Computed values

## Ga2SnTe4 (C2/m)
GGA-PBEsol results
average DOS within approximately ±0.2 eV of the Fermi level: 0.314 states/eV per atom
VRH shear modulus G: 10.71 GPa
aggregate Young's modulus Y (VRH): 28.43 GPa
Poisson's ratio (Voigt–Reuss–Hill average): 0.327
longitudinal sound velocity vl (polycrystalline): 2.569 km/s
transverse sound velocity vt of the polycrystalline aggregate: 1.303 km/s

## InLaNSc2 (P4/mmm, #123)
r²SCAN+D3(BJ)-ATM results
average DOS within approximately ±0.2 eV of the Fermi level: 0.525 states/eV per atom

## Au3LiLu4 (P4/mmm, #123), lattice parameters set to Y4Au3Li values
r²SCAN results
average DOS within approximately ±0.2 eV of the Fermi level: 0.522 states/eV per atom

## S2Sb3 (R-3m, #166)
DFT-LDA results
average DOS within approximately ±0.2 eV of the Fermi level: 0.598 states/eV per atom

## NiPdSi2 (Pmm2, #25)
HSEsol results
average DOS within approximately ±0.2 eV of the Fermi level: 0.210 states/eV per atom
average vF: 7.944 10⁵ m/s

## TiNiGe (P4/nmm)
DFT-LDA results
average DOS within approximately ±0.2 eV of the Fermi level: 0.507 states/eV per atom

## Pt2ScZn (P4/mmm, #123)
r²SCAN results
average DOS within approximately ±0.2 eV of the Fermi level: 0.259 states/eV per atom
average vF: 7.896 10⁵ m/s
direction-averaged Drude plasma frequency: 5.556 eV
bare in-plane plasma frequency ωp,ab: 6.561 eV
Drude plasma energy ħω_p along the c axis: 2.550 eV
orientationally averaged ρλ figure of merit: 14.14 10⁻¹⁶ Ω m²

## CuPd3Sn2 (P4/mmm, #123)
r²SCAN-L results
average DOS within approximately ±0.2 eV of the Fermi level: 0.453 states/eV per atom